| Crystal | Symmetry | System | Method | Remark | Result |
|---|---|---|---|---|---|
| Cu2SrAs2 | I4/mmm | r2SCAN-relaxed structure | HSE06 + Boltzmann transport with a constant mean free path | the same calculation in r2SCAN missed its lab check | ordinary Hall effect (OHE) coefficient in a weak a-axis magnetic field at 295 K (negative for electrons) 8.97 ×10⁻¹⁰ m³/C; low-field ordinary Hall coefficient RH at 295 K for B ∥ c -1.43 ×10⁻¹⁰ m³/C; directional mean of the ordinary Hall coefficient for ωcτ ≪ 1 at 295 K (RH < 0 for electrons) 5.51 ×10⁻¹⁰ m³/C |
| InAu3 | Pmmn | structure optimized with r2SCAN, axes chosen so that b > c > a | r2SCAN + Boltzmann transport with a constant relaxation time | this method missed its lab check on Hall coefficients for a constant mean free path; the mean Hall coefficient's sign depends on the scattering that is assumed | ordinary Hall effect (OHE) coefficient in a weak a-axis magnetic field at 295 K (negative for electrons) -0.424 ×10⁻¹⁰ m³/C; ordinary Hall coefficient for B ∥ b and ωcτ ≪ 1 at 295 K (RH < 0 for electrons) -0.039 ×10⁻¹⁰ m³/C; low-field ordinary Hall coefficient RH at 295 K for B ∥ c 0.118 ×10⁻¹⁰ m³/C; directional mean of the ordinary Hall coefficient for ωcτ ≪ 1 at 295 K (RH < 0 for electrons) -0.115 ×10⁻¹⁰ m³/C |